Computed values

Sn5O6 (P21/c) | DFT-HSE06 | calculated direct band gap: 2.25 eV | calculated Eg (with SOC): 2.12 eV
LaAgAl3 (I4mm), (100) surface | DFT-r2SCAN | E_surf: 1.20 J/m^2
CsSrMnCrN4 (Pbcm) | DFT-PBEsol | D_calc: 4.92 g/cm³ | energy relative to competing phases: -1 meV atom⁻¹ | N(EF): 0.18 per eV per atom
AgCuSnTe3 (P21/m), (001) surface | r2SCAN+rVV10 | E_surf: 0.29 J/m^2
Mg2BiI (I-42d) | r2SCAN+rVV10 | calculated direct band gap: 1.53 eV
LaTaO4 (P21), (100) surface | DFT-r2SCAN | ionization potential (IP): 6.50 eV
MgTaZn6 (Fm-3m) | DFT-r2SCAN | ΔHf: -0.09 eV per atom
Nb3W2SiB2 (Fmm2) | DFT-r2SCAN | D_calc: 10.71 g/cm³ | energy relative to competing phases: -26 meV atom⁻¹ | cohesive energy: 7.16 eV per atom | N(EF): 0.33 per eV per atom
Mg4HfSn4GeF30 (P1) | DFT-r2SCAN | ΔHf: -3.19 eV per atom
RbKCu2Te2 (P-3m1) | DFT-r2SCAN | compression modulus: 32 GPa
Sc31As10S30 (P-1) | r2SCAN+rVV10 | mean surface energy of the equilibrium morphology: 0.56 J/m^2 | percentage of total facet area from the dominant form in the equilibrium morphology: 52 % | flatness of the Wulff construction: 2.61 | elongation of the equilibrium crystal shape: 1.07 | degree of sphericity of the equilibrium crystal habit: 0.74 | E_form (5 nm NP): -1.867 eV per atom
ZnHfTa2O8 (C2/c) | DFT-r2SCAN | calculated direct band gap: 4.71 eV